Calculations on Ba<sub>3</sub>In<sub>2</sub>O<sub>6</sub> [I4/mmm, no. 139] with SevenNet-0 (machine-learned potential) yield a heat of formation of -2.19 eV per atom. With MS-PBEl, we obtain for C<sub>4</sub>H<sub>10</sub>Se [P1, no. 1] (fixed C<sub>4</sub>H<sub>10</sub>S cell) a hole eff. mass (directional harmonic avg.) of 3.388 mₑ. With DFT-HSE06, we obtain for Cd<sub>5</sub>PbS<sub>5</sub>Te [P3m1, no. 156] an electron band mass of 0.27 mₑ. With rVV10, we obtain for Ti₂VReS₈ [Imm2] a softest optical mode frequency at q = 0 (negative if unstable) of 26.31 cm^-1. Calculations on Nb<sub>2</sub>MoO<sub>8</sub> [Cmm2, no. 35] (+3% biaxial strain parallel to (001)) with N12-SX yield a calculated E<sub>gap</sub> of 2.60 eV. With r2SCAN+D3(BJ), we obtain for SrCaAs4O8 [Cm] a mass density of 4.113 g/cc, a mean nearest-neighbor separation of 1.861 Å, a cell length a of 18.08 Å, a length of lattice vector b of 4.068 Å, a unit-cell parameter c of 6.187 Å and an interaxial angle β in the conventional cell of 99.70 °. With DFT (LDA), we obtain for K2MnF4 [Fmmm] an electron band mass of 0.54 mₑ. Calculations on VNiSi [Pnma, no. 62] with DFT-HSE06 yield an elastic-constant Debye temperature T<sub>D</sub> of 551.4 K. Calculations on Hf<sub>2</sub>VS<sub>2</sub>Se<sub>4</sub> [P-3m1, no. 164] (-0.8% uniaxial deformation along [0001]) with rVV10 yield a volume per atom of 23.1 Å³/atom. Calculations on L12 NbCo<sub>3</sub> [Pm-3m, no. 221] (+1.6% uniaxial deformation along [001]) with DFT-PBEsol yield a calculated E<sub>gap</sub> of 0.00 eV. With DFT-r2SCAN, we obtain for ordered Ba<sub>1.5</sub>Sr<sub>0.5</sub>CuO<sub>3</sub> [C2, no. 5] a calculated E<sub>gap</sub> of 0.18 eV. Calculations on Ga<sub>2</sub>S<sub>2</sub>Te [I4<sub>1</sub>md, no. 109] (-3% biaxial strain parallel to (110)) with DFT-r2SCAN (remark: doubtful) yield an electron band mass of 0.41 mₑ.